DFT results

compound	case	functional	remark	optical mass of the pristine host at the same hole density with compensating jellium [m₀]	unscreened intraband plasma energy ħω_p of the undoped host cell charged with an equal number of holes in jellium [eV]
2H-MoTe2 (P63/mmc) with As on 1% of the Te sites (2.6×10²⁰ cm⁻³)	bulk layered crystal, periodic array of neutral dopants, at the undoped r2SCAN+rVV10 lattice, no spin-orbit coupling	r²SCAN on r²SCAN+rVV10 geometries	the same calculation in HSE06 missed its lab check; the sampled k-points may miss some valleys	1.31	0.523